Within WC, SnAg2STe2 (space group Cmc21) (remark: doubtful: it includes the strain energy of another functional's geometry) is found to have a formation energy of -0.08 eV per atom.

the GaZnAg2Sc4(11-20) surface (space group R-3m) (9.5 Å film) was studied in DFT (LDA), where its work function equals 3.97 eV.

Within rMS-RPBEl, the point defect As_{Se} (site 3 of 4) in Mo3TiSe8 (space group Pmm2) (1 in 16) (remark: doubtful: it includes the strain energy of another functional's geometry) is found to have a substitution energy of 1.42 eV.

The neutral point defect V_{Ti} in PdRh2Ti (space group P4/mmm) (32-atom cell) was studied in GAM, where its density of states within about 0.4 eV of the Fermi level equals 1.076 states/eV per atom.

Within DFT-HSE06, the point defect Te_{Bi} (site 1 of 2) in Bi2Mg2NaK (space group P4mm) (1 in 8) is found to have a theoretical widest gap near the Fermi level of 0.645 eV and a theoretical gap between filled and empty levels of 0.000 eV.

the VB3(001) surface (space group C2/m) (5.5 Å film) was studied in mBEEF, where its work function equals 4.52 eV.

Within rev-vdW-DF2, a neutral V vacancy (site 1 of 2) in Ta2WV3C6 (space group C2/m) (24-atom cell, from the pure elements) (remark: doubtful: it includes the strain energy of another functional's geometry) is found to have a formation energy of 4.38 eV.

the Mg2GeSe4(101) surface (space group I-42m) (5.2 Å film) was studied in DFT-PBEsol, where its electron affinity equals 3.95 eV.